PBEsol on HSE06 geometries gives Ga on Zn's site next to interstitial O in InGaZnO4 (space group P2/m) (Ga and Zn ordered in rows, charge 0, spin 1/2, about C1 symmetry) (remark: this charge is never the stable one) a total spin-up minus spin-down population of the Ga atoms of 0.00 electrons, a total spin-up minus spin-down population of the In atoms of 0.00 electrons, a total spin-up minus spin-down population of the O atoms of 0.97 electrons and a total spin-up minus spin-down population of the Zn atoms of 0.03 electrons.